r2SCAN+rVV10 run on monoclinic Hf5O2 in C2/c, (20-1) surface finished: surface energy = 2.25 J/m^2
r2SCAN run on hexagonal LiCu2Sn in P63/mmc, (10-10) surface finished: surface energy = 0.93 J/m^2